Compound & System & Functional & Remark & Electric quadrupole coupling constant C_Q of the O-17 nucleus [MHz] \\
\hline
amorphous phase of In-Ga-Zn-O with 3:2:1 cation stoichiometry & O atom (bonded to 2 In and 2 Zn; 3.38 Å from the defect) at interstitial H (charge -1; as H on metal; nearest metals Ga at 1.6 Å, Ga at 2.9 Å, In at 3.0 Å, Zn at 3.5 Å and Ga at 3.5 Å) & LAK on r2SCAN geometries & such values missed their lab check; a learned potential made the glass; usually not the lowest form at this charge & 2.66 \\